Computed values

* SrZrGe2O7 (C2), Cl atom occupying an O lattice site (site 3 of 4), 1-in-21 replacement: GGA-PBEsol calculated widest band gap in the vicinity of the Fermi level 2.480 eV, calculated E_gap (HOMO-LUMO) 0.408 eV